First-principles data

## the reaction Rh(EtCp)(cod)* → Rh(cod)* + (EtCp)* on Rh(211) precovered with 11.2 H per nm², 1.78 nm² cell, cod: 1,5-cyclooctadiene
optB88-vdW//rev-vdW-DF2 results
remark: the same calculation in rev-vdW-DF2 missed its lab check on clean surfaces' barriers; an adsorbate's ring lies on the surface, and has nearly left its metal
reaction barrier measured from the adsorbed reactant: 0.24 eV

## the reaction Si2H6* → SiH3SiH2* + H* on Si-terminated CoSi2(111) precovered with 3.4 (EtCp) per nm², 1.49 nm² cell
r2SCAN+rVV10//rev-vdW-DF2 results
remark: the same calculation in rev-vdW-DF2 missed its lab check on clean surfaces' barriers; the layer has a lower arrangement that the search missed; the barrier may be too high, as the path starts above the reactants' lowest state; a lower path may have been missed
reaction barrier measured from the adsorbed reactant: 1.75 eV
energy of the activated complex relative to the reactant in the gas phase: 1.39 eV

## COH* → CO* + H* on Pt(111)
RPBE//rev-vdW-DF2 results
reaction barrier measured from the adsorbed reactant: 1.01 eV

## Mo((CH₃)₃CN)2(N(CH₃)₂)2* dissociating to Mo((CH₃)₃CN)(N(CH₃)₂)2* + (CH₃)₃CN* on Mo(110) with θ(B) = 24.0 nm⁻², periodic surface cell of 1.75 square nanometres
rev-vdW-DF2 results
remark: this method missed its lab check on clean surfaces' barriers; the saddle has no imaginary mode on a rigid slab; the surface itself rearranges; the search may have missed a lower arrangement of the layer; DFT didn't follow the whole path
reaction barrier measured from the adsorbed reactant: 1.28 eV

## the reaction AlH(CH3)2Cl* → AlH(CH3)Cl* + CH3* on Al/Cu-terminated η2-CuAl(001) (axes b < c < a)
rev-vdW-DF2 results
remark: this method missed its lab check
reaction barrier measured from the adsorbed reactant: 0.21 eV

## reaction Ti(CH3CH(CH3)O)4* → Ti(CH3CH(CH3)O)3* + CH3CH(CH3)O* on Si/Ti-terminated C54-TiSi2(131) (axes a < b < c)
r2SCAN+rVV10//rev-vdW-DF2 results
remark: the same calculation in rev-vdW-DF2 missed its lab check; the barrier may be too low, as DFT didn't follow the whole path
reaction barrier measured from the adsorbed reactant: 0.21 eV
energy of the activated complex relative to the reactant in the gas phase: -3.79 eV

## reaction Ni(tmeda)Cl2* → Ni(tmeda)Cl* + Cl* on Al/Ni-terminated NiAl(110) precovered with 5.5 C2H5 per nm², 1.64 nm² cell, tmeda: tetramethylethylenediamine
rev-vdW-DF2 results
remark: this method missed its lab check on clean surfaces' barriers; the layer has a lower arrangement that the search missed; the saddle has no imaginary mode on a rigid slab; the layer rearranges into a higher form than its reference, and a lower one may exist; the search may have missed a lower arrangement of the layer
reaction barrier measured from the adsorbed reactant: 0.45 eV

## the reaction Ir(C2H4)(Cp)* → Ir(C2H4)* + (Cp)* on Ir(100)
RPBE//rev-vdW-DF2 results
remark: an adsorbate's ring lies on the surface, and has nearly left its metal
reaction barrier measured from the adsorbed reactant: 0.55 eV

## the reaction N(CH3)3* → CH3N(CH2)CH3* + H* on Al-terminated D023-ZrAl3(110)
r2SCAN+rVV10//rev-vdW-DF2 results
remark: the same calculation in rev-vdW-DF2 missed its lab check
reaction barrier measured from the adsorbed reactant: 1.53 eV
energy of the activated complex relative to the reactant in the gas phase: 0.28 eV

## reaction ScCp2Cl* → ScCp2* + Cl* on Al/Sc-terminated Al3Sc(111) precovered with 6.9 CH3 per nm², periodic surface cell of 2.03 square nanometres
RPBE//rev-vdW-DF2 results
remark: the reactant is unbound in this method, so this means little
reaction barrier measured from the adsorbed reactant: 1.28 eV

## SiH₃CH₃(ads) → CH₃(ads) + SiH₃(ads) on TaSi₂(101̄2) (Si termination, I precoverage 6.5 nm⁻²), periodic surface cell of 1.53 square nanometres
RPBE//rev-vdW-DF2 results
remark: the surface itself rearranges; an adsorbed state may be short-lived; the barrier may be far too high, as the path may not begin at the reactant's lowest pose; the search may have missed a lower arrangement of the layer; only an estimate, as no saddle converged; the reactant is unbound in this method, so this means little
reaction barrier measured from the adsorbed reactant: 2.95 eV

## reaction H₂* → 2 H* on Si-precovered (15.6 nm⁻²), Si-terminated NiSi₂(111), periodic surface cell of 1.15 square nanometres
RPBE//rev-vdW-DF2 results
reaction barrier measured from the adsorbed reactant: 1.14 eV
E_TS − E(separately adsorbed products): 1.26 eV
energy of the activated complex relative to the reactant in the gas phase: 1.15 eV
coverage-induced shift of the transition-state energy from its clean-surface value, both relative to the gas phase: 0.22 eV